## isolated slab with 6 metal-atom layers built from bulk non-polar Pbcn ZrO2 in the (100) orientation, indexing cell 5.0 × 5.6 × 5.2 Å, biaxial strain: -1.5%, adsorbates: none
r2SCAN+rVV10 results
remark: not checked against measurements
in-plane stress along the 5.11 Å cell edge in the bulk crystal at the same strain (tensile positive): -1.30 GPa
transverse in-plane stress in an equally strained bulk crystal (⊥ to the cell's 5.11 Å side, tension taken as positive): 2.85 GPa
σ12 magnitude for bulk material strained to match the film (axis 1 along the 5.11 Å cell edge, axis 2 in-plane): 0.00 GPa